First-principles data

| crystal | symmetry | case | theory | density of states within about 0.4 eV of the Fermi level [states/eV per atom] |
|---|---|---|---|---|
| As2 Cd1 Sn1 | R-3m | Zn at the Cd position, 1 in 7 | r2SCAN | 0.473 |